First-principles data

Q: What does ωB97M-V/SMD//B3LYP-D4 with no outer waters give for the aqueous equilibrium [Bi(H2O)8]³⁺ + C6H4N3⁻ ⇌ [Bi(C6H5N3)(OH)(H2O)6]²⁺ + H2O (ligand, in any protonation state: benzotriazole) (remark: this method missed its lab check; the method's mean absolute error on like measurements is 8.1 log units)?
A: The log10 of the association constant at 25 °C is 8.9 and the standard free energy of reaction (ΔG°_r, 25 °C) is -51.1 kJ mol⁻¹.